First-principles data

## MgHfNiZn in F-43m
SCAN+rVV10 results
density of electronic states g(E) within roughly 0.2 eV on either side of the Fermi level: 0.525 states/eV per atom
mean magnitude of the group velocity on the Fermi surface: 4.275 10⁵ m/s

## rhombohedral tantalum vanadium molybdenum carbide (TaVMoC2) in R3m, (11-20) facet, film thickness 7.6 Å
DFT (PBEsol) results
density of electronic states g(E) within roughly 0.2 eV on either side of the Fermi level: 0.745 states/eV per atom

## monoclinic manganese vanadium sulfide (MnV2S6) in C2/m, freestanding sheet, 1 ML
r²SCAN+D3(BJ) results
density of electronic states g(E) within roughly 0.2 eV on either side of the Fermi level: 0.418 states/eV per atom
spin polarisation near the Fermi level: 42.44 %
highest spin magnetic moment among all atomic sites: 3.147 μ_B

## LiSrZnF6 in P312, (11-20) surface, 5.1 Å film
DFT (PBEsol) results
density of electronic states g(E) within roughly 0.2 eV on either side of the Fermi level: 1.116 states/eV per atom

## tetragonal Ni-Cu compound Ni5Cu in P4/mmm
HSE12s results
remark: doubtful: the cells may be in different spin or electronic states, so their differences needn't come from the stated change
density of electronic states g(E) within roughly 0.2 eV on either side of the Fermi level: 0.298 states/eV per atom
spin polarisation near the Fermi level: -32.88 %
highest spin magnetic moment among all atomic sites: 1.199 μ_B

## tetragonal lanthanum ruthenium germanide (LaRuGe) in P4/nmm
r2SCAN meta-GGA results
density of electronic states g(E) within roughly 0.2 eV on either side of the Fermi level: 0.760 states/eV per atom

## monoclinic gallium aluminum oxide (Ga2Al3O8) in C2/m, (1 0 0) facet, film thickness 9.0 Å
HISS results
density of electronic states g(E) within roughly 0.2 eV on either side of the Fermi level: 0.410 states/eV per atom

## Hf2Al in I4/mcm, (100) surface, 10.1 Å film
DFT (PBEsol) results
density of electronic states g(E) within roughly 0.2 eV on either side of the Fermi level: 0.846 states/eV per atom

## orthorhombic thallium nickelate (1 0 0) surface in Pnma, film thickness 8.0 Å
DFT (PBEsol) results
density of electronic states g(E) within roughly 0.2 eV on either side of the Fermi level: 0.373 states/eV per atom
spin polarisation near the Fermi level: -6.43 %
highest spin magnetic moment among all atomic sites: 0.511 μ_B

## cubic V-Al compound V2Al3 (0 0 1) surface in P4_132, film thickness 10.0 Å
HSE06 hybrid DFT results
density of electronic states g(E) within roughly 0.2 eV on either side of the Fermi level: 0.404 states/eV per atom

## orthorhombic Ta2InSe2S2 (1 0 0) surface in Imm2, film thickness 8.5 Å
DFT (PBEsol) results
density of electronic states g(E) within roughly 0.2 eV on either side of the Fermi level: 0.353 states/eV per atom

## monoclinic In3Se2S2 in C2/m
BEEF-vdW results
density of electronic states g(E) within roughly 0.2 eV on either side of the Fermi level: 0.194 states/eV per atom

## Ta5Ru in P4/mmm, (110) surface, 4.5 Å film
rev-vdW-DF2 results
density of electronic states g(E) within roughly 0.2 eV on either side of the Fermi level: 1.294 states/eV per atom

## trigonal Pu-Ta-Rh compound Pu2TaRh9 (0001) surface in P-3m1, film thickness 13.6 Å
DFT-LDA results
density of electronic states g(E) within roughly 0.2 eV on either side of the Fermi level: 2.826 states/eV per atom

## monoclinic Ca-Ni-Ga compound Ca2Ni2Ga3 (0 0 1) surface in C2/m, film thickness 12.3 Å
r2SCAN meta-GGA results
density of electronic states g(E) within roughly 0.2 eV on either side of the Fermi level: 0.425 states/eV per atom

## monoclinic La-Zn-Al compound LaZnAl in C2/m
r2SCAN meta-GGA results
density of electronic states g(E) within roughly 0.2 eV on either side of the Fermi level: 0.413 states/eV per atom

## monoclinic praseodymium ruthenium silicide (PrRuSi2) in P2_1/m
vdW-DF2 results
density of electronic states g(E) within roughly 0.2 eV on either side of the Fermi level: 1.565 states/eV per atom
spin polarisation near the Fermi level: 71.58 %
highest spin magnetic moment among all atomic sites: 1.979 μ_B

## Ta2RuPt in I4/mmm
r²SCAN+D3(BJ)-ATM+SOC results
density of electronic states g(E) within roughly 0.2 eV on either side of the Fermi level: 0.637 states/eV per atom
mean magnitude of the group velocity on the Fermi surface: 5.702 10⁵ m/s

## Ba3TcO6 in C2/m, (010) surface, 6.0 Å film
DFT (PBEsol) results
remark: doubtful: the average over energy may be far from the value at the Fermi level itself, and can even change the other way
density of electronic states g(E) within roughly 0.2 eV on either side of the Fermi level: 0.538 states/eV per atom

## Ni3Ge in I4/mmm, (100) surface, 7.2 Å film
DFT-LDA results
density of electronic states g(E) within roughly 0.2 eV on either side of the Fermi level: 1.135 states/eV per atom

## tetragonal silver tin selenide (Ag4SnSe5) in I4/m, (0 0 1) facet, film thickness 5.5 Å
HISS results
density of electronic states g(E) within roughly 0.2 eV on either side of the Fermi level: 0.276 states/eV per atom

## Ta6Nb5 in C2/m, (100) surface, 17.6 Å film
r2SCAN meta-GGA results
density of electronic states g(E) within roughly 0.2 eV on either side of the Fermi level: 1.221 states/eV per atom

## BaCuSn in P4/nmm, (100) surface, 7.0 Å film
DFT-LDA results
remark: doubtful
density of electronic states g(E) within roughly 0.2 eV on either side of the Fermi level: 0.946 states/eV per atom

## rhombohedral Mg-Ti-Rh compound Mg3TiRh4 (11-20) surface in R-3m, film thickness 4.3 Å
HSE06 hybrid DFT results
density of electronic states g(E) within roughly 0.2 eV on either side of the Fermi level: 0.388 states/eV per atom

## AuAsTe in Pnma, (001) surface, 8.6 Å film
r2SCAN meta-GGA results
density of electronic states g(E) within roughly 0.2 eV on either side of the Fermi level: 0.572 states/eV per atom

## orthorhombic Sc2ZrCoCu2Al3 (0 1 0) surface in Amm2, film thickness 22.6 Å
r2SCAN meta-GGA results
density of electronic states g(E) within roughly 0.2 eV on either side of the Fermi level: 0.825 states/eV per atom

## Hf6Fe5Ni in Immm, (001) surface, 6.6 Å film
r2SCAN meta-GGA results
density of electronic states g(E) within roughly 0.2 eV on either side of the Fermi level: 0.767 states/eV per atom
spin polarisation near the Fermi level: -36.05 %
highest spin magnetic moment among all atomic sites: 2.357 μ_B

## HfIrGe in P63mc, (11-20) surface, 10.6 Å film
MS-B86bl results
remark: doubtful: the cells may differ in a second way, such as a distortion that only some of them made, so their differences needn't come from the stated change
density of electronic states g(E) within roughly 0.2 eV on either side of the Fermi level: 0.311 states/eV per atom

## orthorhombic Ta-W-Mo compound Ta2WMo2 (0 1 0) surface in Fmm2, film thickness 4.6 Å
r2SCAN meta-GGA results
density of electronic states g(E) within roughly 0.2 eV on either side of the Fermi level: 1.116 states/eV per atom

## orthorhombic Sr-Ca-Zn compound SrCa5Zn6 (1 0 0) surface in Cmmm, film thickness 7.8 Å
rev-vdW-DF2 results
density of electronic states g(E) within roughly 0.2 eV on either side of the Fermi level: 0.909 states/eV per atom

## calcium zirconium nitride (CaZr5N6), (010) thin film, ≈15-Å-thick layer, film plane {110} in the underlying cubic frame, outermost N exchanged for C
r2SCAN meta-GGA results
density of electronic states g(E) within roughly 0.2 eV on either side of the Fermi level: 0.349 states/eV per atom

## Au2InSn in R3m, (11-20) surface, 4.0 Å film
HSE06 hybrid DFT results
remark: doubtful
density of electronic states g(E) within roughly 0.2 eV on either side of the Fermi level: 0.381 states/eV per atom